Compound, Symmetry, Case, Method, Remark, Result
single adatom of Ru on Cu(100) with one quarter of its top-layer sites taken by In, -, -, PBEsol, "the same calculation in r2SCAN+rVV10 missed its lab check on metal adatoms; the adatom is metastable, as it's lower once it enters or rearranges the surface; the added element's arrangement is assumed", adsorption energy referenced to the isolated gas-phase atom (negative if bound) -4.452 eV
4H-SiC, -, "B–C defect pair (B_Si–C_i), 4H polytype, charge +1, Cs symmetry, local vibrational mode: the 3rd highest of 5", r2SCAN, -, KE(defect B)/KE(mode) 0.50; higher of the kinetic energy distribution (KED) fractions for the 2 carbon atoms 1.57 Å from the defect's boron 0.23; kinetic energy fraction of the mode localized on the smaller contributor of the 2 C neighbors at 1.57 Å from the defect B 0.22; tilt of the defect B atom's oscillation direction away from the c-axis 90 °
"calcium-doped HfO2, monoclinic P21/c polymorph, 3.12% cation-site substitution, 1.56% of O sites vacant as compensation", -, "ε_xx = ε_yy = +2% referred to the polar phase's (001) plane, this phase's own lowest-energy orientation, one SQS realization, Hf31CaO63", r2SCAN, not checked against measurements, "mean strain-clamped static permittivity, electronic plus ionic 17.5; static relative permittivity perpendicular to the film, strain fixed, long and twofold axes in-plane 19.6; orientationally averaged ε_∞ 4.48; lowest principal static dielectric constant at constant strain 14.8; intermediate principal value of the clamped static dielectric tensor 17.9; maximum principal static dielectric constant, strain-clamped 19.7"
gas-phase reaction WBr5 + NH3 → WBr4(NH2) + HBr, -, -, PBE0-D3(BJ), not checked against measurements; spin-orbit coupling is treated only roughly; the barrier from the reactants' complex may be much higher, "ΔH^‡ at 298 K for one step, referenced to isolated reactants 19.1 kJ mol⁻¹; ΔS‡ (298 K, 1 bar), one step, relative to separated reactants -147 J/(mol K)"
SiH2 adsorbed at the bare (101) facet of anatase-phase TiO2, -, "not dissociated, surface concentration 0.86E14 cm-2", r2SCAN+rVV10, "the gap nearly closes, so it's sensitive to the cell and method", d_min(Si_ads-O_surf) 1.67 Å; largest change in d(Si–H) from the free to the adsorbed molecule -0.045 Å
"NMe3 adsorbed on Si(100)-(2×1), with one Cl on each dimer atom", -, "not dissociated, surface concentration 0.85E14 cm-2", r2SCAN+rVV10, -, "surface deformation energy 0.01 eV; deformation energy of the adsorbate 0.00 eV; interaction energy (E_int) of the distorted fragments, adsorbate and surface -0.29 eV; ΔE_c,nl on adsorption (nonlocal dispersion term) -0.18 eV"
C6H6* on Si/Ti-terminated Ti5Si3(0001), -, surface cell area 1.44 nm², r2SCAN+rVV10//rev-vdW-DF2, "not checked against measurements; run without spin, with rev-vdW-DF2's change with spin added; the program warned about an electronic state", "E_ads per adsorbate at 0.7 nm⁻² (average, negative = bound) -2.05 eV; E_ads per adsorbate at 1.4 nm⁻² (average, negative = bound) -2.00 eV; E_ads per adsorbate at 2.1 nm⁻² (average, negative = bound) -1.91 eV"
surface step H2O* + Cl* → HCl* + OH* on the Co/Si-terminated (100) face of CoSi, -, -, optB88-vdW//rev-vdW-DF2, not checked against measurements, ΔE_rxn (species adsorbed separately) 0.51 eV
HCl(aq) + In(OH)2(OGa(OH)2(H2O))(H2O)(aq) → GaCl(OH)2(H2O)(aq) + In(OH)3(H2O)(aq), -, "purely implicit solvation in pure water, undissociated molecules at 1 M", r2SCAN-D4/SMD//B3LYP-D4, checked against only a few measurements, Gibbs free energy of reaction at 25 °C -25.4 kJ mol⁻¹
Si_Ti in a-TiSi, -, averaged over sites, RPBE on r2SCAN geometries, not checked against measurements; a learned potential made the glass, substitution energy relative to bulk Si and bulk Ti 1.49 eV
phosphorus-substituted Al0.67Sc0.33N in the wurtzite structure at an anion-site concentration of 8.33%, -, "no applied stress, one SQS realization with cell contents Al32Sc16P4N44", r2SCAN+rVV10, -, mean in-plane Born effective charge of P (plane normal to c) -2.14 e; mean Z*_33 of P (3 ∥ c) -2.98 e
"vacancy-compensated Mg-doped wurtzite GaN (Mg on 6.25% of cation sites, vacancies on 2.08% of N sites)", -, "no applied stress, one SQS realization with cell contents Ga45Mg3N47", LDA, not checked against measurements, static relative permittivity ε_r normal to c at constant strain 9.90; ε_∥(0) for E ∥ c at fixed strain 11.06
clean Pt(111) surface, -, "one impact of a neutral 6.8 eV Xe atom, polar angle of incidence 45°, impact parameters of 1.30 Å and 0.93 Å with respect to two first-layer Pt atoms, surface temperature 0 K, depth counted downward from the top host atom", r2SCAN molecular dynamics, "one trajectory, not a mean", PE gain (t = 403.5 fs) 1.01 eV
an adatom of W on free-standing monolayer WS2 (2H) under 2% biaxial tension, -, -, r2SCAN+rVV10 with spin–orbit coupling, the same atoms are lower as another defect; such values missed their lab check, E(+/0) - E_VBM 0.17 eV; donor ionization energy (+/0) 1.26 eV; (+1/0) charge transition level relative to the vacuum level -5.63 eV; acceptor ionization energy (0/-) 1.54 eV; E_CBM - E(0/-) -0.11 eV; (0/-1) charge transition level relative to the vacuum level -4.25 eV
a shorted capacitor of tetragonal (P4mm) KNbO3 (001) between Rh-ended RhAl(001) electrodes, -, "17 cation planes thick, ending in KO, CsCl-type RhAl strained to fit the film, abrupt single-domain model, at the interface that the polarization points away from", r2SCAN+rVV10, not checked against measurements; the electrode is strained by up to 5.6%, distance between the film's outermost cation plane and the first electrode plane 2.49 Å; electrode rumpling (first atomic layer) 0.23 Å; QTAIM charge per unit area on the closer half of the electrode 1.73 e/nm²; mean Bader charge q_Bader of the film's outermost O -1.12 e; max. height of film O above the film's terminating cation layer 0.37 Å
amorphous In-Ga-Zn oxide (In:Ga:Zn = 1:1:4), -, "O atom (bonded to 2 Ga and 2 Zn; 3.09 Å from the defect) at interstitial H (charge -1; as a hydroxyl; nearest metals Zn at 2.4 Å, Zn at 2.5 Å, Ga at 2.5 Å, Ga at 2.8 Å and In at 3.2 Å)", HSE06 on r2SCAN geometries, "such values missed their lab check; a learned potential made the glass; it may ionize in a larger cell; metals trap two of the electrons, and in HSE06 such forms are almost never as stable as charge +1; includes a lasting rearrangement of the glass", electric quadrupole coupling constant C_Q of the O-17 nucleus 4.79 MHz
"CoSi2 growth by thermal ALD from cobalt acetylacetonate, Co(acac)2, and then SiH2Cl2 on silicon-terminated CoSi2(111)", -, "doses: 10 Pa for 2 s then 100 Pa for 10 s, with 5 s purges, acac: acetylacetonate", a mean-field microkinetic model on RPBE//rev-vdW-DF2 (worse than guessing on published processes), "this model missed its lab check; growth from the precursor alone may be false; the model has no sink for the precursor's carbon, so any that stays limits growth; saturation is unsure, as dense layers rebuild the surface; no growth of CoSi2; that may be false, as this functional puts deposition too far uphill", net Co deposition per ALD cycle at 400 °C 0.00 atoms/nm²; net Si deposition per ALD cycle at 400 °C 0.00 atoms/nm²
alpha-quartz SiO2, P3221, "P–P defect pair (PSi–PSi), charge +1, spin 1/2, about C1 symmetry, nucleus: O with 1 P at 1.55 Å and 1 Si at 1.67 Å, 4.24 Å from the atom with the most spin", r2SCAN on HSE06 geometries, this charge is never the stable one, e²qQ/h for ¹⁷O -6.75 MHz; net unpaired spin inside the atomic Voronoi polyhedron 0.017 electrons
Te-substitutional P in freestanding ML 2H-MoTe2, -, -, rev-vdW-DF2, "a lower bound, as the guest's own compounds aren't counted; not checked against measurements", E_f(q=0) under Mo-rich conditions with black P as the P reference 0.29 eV; E_f(q=0) under Te-rich conditions with black P as the P reference 0.56 eV
polar orthorhombic (Pca21) HfO2 with Gd on 6.25% of the cation sites and Nb on 6.25% of the cation sites, -, "no applied stress, one SQS realization with cell contents Hf28Gd2Nb2O64", r2SCAN+rVV10, -, mean q_B(Gd) 2.21 e; mean q_B(Hf) 2.73 e; mean q_B(Nb) 2.88 e; mean q_B(O) -1.35 e
free-standing (112) slab of tetragonal (P42/nmc) ZrO2 with 5 cation layers, -, "Miller indices referred to a 3.6 × 3.6 × 5.2 Å cell, clean surface, symmetry-constrained", r2SCAN+rVV10, this method missed its lab check; keeps its phase only while its symmetry is held, "Δd_1,2/d_bulk (cation layers counted from the surface, average of both surfaces) -18.9 %; Δd_2,3/d_bulk (cation layers counted from the surface, average of both surfaces) 6.8 %"
ZnO, -, Y substituting for Zn (YZn), DD-RSH-CAM + a hydrogenic model with r2SCAN's band mass, the host's gap may be too wide; this method missed its lab check, E(+/0) - E_VBM 3.91 eV; donor ionization energy (+/0) 0.03 eV
the reaction Al(C2H5)2* + TaCl5* → Al(C2H5)2Cl* + TaCl4* on Al-terminated Al3Ta(110), -, -, optB88-vdW//rev-vdW-DF2, this method puts whole depositions too far uphill; the program warned about an electronic state, ΔE_rxn (species adsorbed separately) -1.39 eV
cubic AlPt, P213, "freestanding 1.69-nm-thick (111)-oriented thin film, [10-1] transport at 300 K, 24 atomic planes, top and bottom surfaces differ, upper one terminated by Pt and cut 0.87 Å above the nearest underlying Al plane", PBEsol on rescaled r2SCAN geometries, not checked against measurements, conductance per unit width in the ballistic limit 4.18 G₀/nm; specific ballistic conductance G_b/A 0.192 ×10¹⁵ S/m²; ratio of ballistic conductance per cross-sectional area to that of the bulk 0.949; σ/σ_bulk (same constant τ) 0.486
clean Co(0001) surface, -, "Mo atom (in Cl2MoO; bonded to O and 2 Cl, and to 2 Co of the surface) of the adsorbed product of the step MoO2Cl2 → MoOCl2* + O*, adsorbed at an areal density of 1.19/nm²", r2SCAN on r2SCAN+rVV10 geometries, the product may have lower forms, "initial-state Bader charge of Mo (no core hole) 1.50 e; Bader charge of Mo with the core hole (hole charge included) 1.08 e; local spin moment m_s(Mo) in the ground state -0.50 μ_B; m_spin at the Mo site (core hole present) -0.75 μ_B; ΔN_Bader of the adsorbate (core-hole state minus ground state, overestimates charge transfer) 1.25"
the aqueous equilibrium C3H8NO3⁺ ⇌ C3H7NO3 + H⁺, -, "ligand, in any protonation state: L-serinate", ωB97M-V/SMD//B3LYP-D4 with 12 explicit outer waters, the method's mean absolute error on like measurements is 1.1 log units, acid dissociation exponent at 25 °C 2.8; standard reaction free energy ΔG° at 25 °C 15.9 kJ mol⁻¹
intermediate 1 in the scission of the W-O bond of WO3 (cluster model WO2(OH)-OWO2OH) by HCl in an aqueous medium, -, "3 further explicit waters, etchant at 1 mol/L, its parts already together, a path on which the metal first binds the new group; at this point: with the bond whole and a new group other than water on the metal", ωB97M-V/SMD//B3LYP-D4, -, bond order (Wiberg) of the W–O linkage to the departing fragment 0.64; IAO charge on the central W atom 1.94 e; IAO partial charge of the leaving oxygen atom -0.80 e; Wiberg index of the W–Cl bond just formed 0.65
rutile GeO2, -, Mo substituting for Ge (MoGe), DD-RSH-CAM, -, "spectral width of the emission at T = 300 K (h⁺ capture, initial q = 0) 0.71 eV"
the Al adatom on Al-terminated D513 Cu2Al3(0001), -, top atoms shifted to the lowest form found in the cut's own cell, PBEsol, the same calculation in r2SCAN missed its lab check on pure metals' adatoms; this form of the face wouldn't be stable in equilibrium, migration barrier 0.80 eV
a Si dangling bond (backed by three C) near the interface of SiO2 on the polar faces of 4H-SiC, -, "0.8 Å into the 4H-SiC from interface 1, the Si face, (0001), of 4H-SiC against SiO2, total charge 0, reaction: Si• + HCl → Si-Cl + H", HISS, "one path at one site in one model; the released atom ends up bonded, not free; an end point may not be fully relaxed; not checked against measurements", reverse barrier 2.75 eV
"Y(OH)2(H2O)-OSi(OH)3 + HF2⁻ reaction in water (Y–O bond breaking, Y silicate cluster model)", -, "3 additional explicit water molecules, 1 M etchant, pathway in which the metal first binds the incoming group", ωB97M-V/SMD//B3LYP-D4, "this method missed its lab check; includes the metal's uptake of water; the metal may hold too few waters; forms with a further bridge, which can be much lower, were left out", "ΔG of the reactant complex vs. separated reactants (25 °C) -70.3 kJ mol⁻¹; Gibbs free energy change at 25 °C from the separated reactants to transition state 1 (Y-F bond-forming step) -65.5 kJ mol⁻¹; ΔG for forming the first intermediate, with the bond unbroken and a new non-water ligand on the metal, from the separate reactants at 25 °C -94.8 kJ mol⁻¹; Gibbs energy of the Y–F bond-forming transition state (TS2) at 25 °C measured from the reactants at infinite separation -70.7 kJ mol⁻¹; second-intermediate free energy referenced to the free reactants (bond not yet broken, entering group other than water bonded to the metal, 25 °C) -111.7 kJ mol⁻¹; G_rel of the 3rd TS (2 H transfers, T = 25 °C, separated reactants as reference) -87.2 kJ mol⁻¹"
epitaxial Co film lattice-matched in plane to bare Ta-terminated θ-TaN(0001), -, -, PBEsol, the same calculation in r2SCAN+rVV10 missed its lab check on wetting, energy change per atom on transferring metal from its unstrained bulk to monolayer 1 (negative when it wets) -0.01 eV; formation energy per atom of monolayer 2 relative to the unstrained bulk metal 0.65 eV; formation energy per atom of monolayer 3 relative to the unstrained bulk metal 0.52 eV; areal energy cost of depositing the first monolayer from the bulk metal (negative if favorable) -0.02 J m-2; binding energy per atom of the first monolayer relative to free atoms (positive = bound) 5.83 eV